amorphous InGaZnO4 (a-InGaZnO4), O atom (bonded to 1 In, 1 Ga and 1 Zn; 3.04 Å from the defect) at interstitial H (charge -1; as H on metal; nearest metals Zn at 1.7 Å, In at 1.9 Å, Zn at 2.6 Å, Zn at 3.4 Å and Ga at 3.4 Å)
functional: DFT (r2SCAN)
remark: such values missed their lab check; a learned potential made the glass; usually not the lowest form at this charge
¹⁷O quadrupolar coupling constant C_Q: 3.60 MHz
quadrupolar asymmetry: 0.76